compound; space group; functional; hole mass (harmonic mean over directions) [m_e]
ScAlN2; Cm; vdW-DF-cx; 0.466